First-principles data

- amorphous InGaZnO4 (cooled at 270 K/ps), Ga atom (bonded to 5 O; 3.64 Å from the defect) at an O vacancy holding two H (charge +2; as one H on metal and a hydroxyl; the missing O was bonded to 2 Ga and 1 Zn; nearest metals Ga at 1.8 Å, Zn at 1.9 Å, Ga at 2.4 Å, In at 2.8 Å and Zn at 3.6 Å): DFT-r2SCAN (remark: not checked against measurements; a learned potential made the glass; includes a lasting rearrangement of the glass; without the cell's charged background, about 0.2 eV higher per unit of positive charge; with the core hole its sign may differ) initial-state Ga 1s binding-energy shift (relative to its element's mean in the defect-free film) -0.02 eV, initial-state Ga 1s binding-energy shift (relative to the same atom without the defect) 0.05 eV
- amorphous SiO₂ with 4.1 OH per 100 Å² of surface, reaction Ru(acac)2(CO)2 → Ru(acac)2(CO)* + CO (Ru(acac)2(CO)2 = bis(acetylacetonato)dicarbonylruthenium), 1.45 nm² cell, gas at 10 Pa: transition-state theory on r²SCAN+rVV10 (remark: this method missed its lab check on sticking probabilities; one patch of a glass that a learned potential made; the slab has a lower form; with estimated vibrations) log10 of the prefactor of the reaction from the adsorbed state in s⁻¹ (250 °C) 12.8, log10 of the rate constant of the reaction from the adsorbed state in s⁻¹ (250 °C) -7.5